First-principles data

At the PBEsol on HSE06 geometries level, the Cl_O–Mg_Zr center in monoclinic ZrO₂ in #14 (charge -2, spin 1/2, on the O site with 3 Zr at a mean 2.09 Å, about C1 symmetry, nucleus: Zr with 7 O at 2.03 to 2.28 Å, 3.98 Å from the atom with the most spin) (remark: hardly checked against measurements for such a metal; the orbital term is left out, and may be large; the isotropic part lacks core polarization) shows an axial hyperfine parameter b of ⁹¹Zr (defined by A∥ = a + 2b) of 1.26 MHz.